Within r²SCAN, silicon carbide in P63mc, no. 186 (6H polytype, in shear on (10-10) along [-12-10], other stresses relaxed) is found to have a bond distance r_Si–C (bond with the largest elongation, shear strain 0%) of 1.884 angstrom, a bond distance r_Si–C (bond with the largest elongation, shear strain 1.4%) of 1.889 angstrom, a bond distance r_Si–C (bond with the largest elongation, shear strain 3.5%) of 1.897 angstrom, a bond distance r_Si–C (bond with the largest elongation, shear strain 7%) of 1.911 angstrom, a bond distance r_Si–C (bond with the largest elongation, shear strain 10.5%) of 1.924 angstrom and a bond distance r_Si–C (bond with the largest elongation, shear strain 14%) of 1.939 angstrom.